Simulation summary

r²SCAN run on Ag2AuSn (Cmcm) (remark: doubtful: the cell and its end members may not have kept one structure) finished: formation energy referenced to the Cmcm phases of Au3Sn and Ag3Sn = -18.49 meV atom⁻¹